Simulation summary

Ti2HfCN2 (space group P3m1) by DFT-PBEsol (remark: doubtful: it includes the strain energy of another functional's geometry) → E_f -1.6 eV per atom
tantalum vanadium niobium oxide TaVNb2O10 (space group Cm, #8) by DFT-PBEsol → V/N 13 A^3/atom
indium gallium aluminum oxide InGaAl2O6 (space group Pm, #6) by DFT-r2SCAN (remark: doubtful: it includes the strain energy of another functional's geometry) → E_f -2.5 eV per atom
GeSi3C3Sn (space group Cm, #8), +1% biaxial (100) strain at constant perpendicular cell length by DFT-PBE → calculated band-gap energy 0.0 eV